DFT results

1. TaVSn2S6TeSe in P3m1: LDA (remark: doubtful: it includes the strain energy of another functional's geometry) ΔH_mix relative to Ta₂Sn₂S₆TeSe (P3m1) and V₂Sn₂S₆TeSe (P3m1) -14.20 meV/atom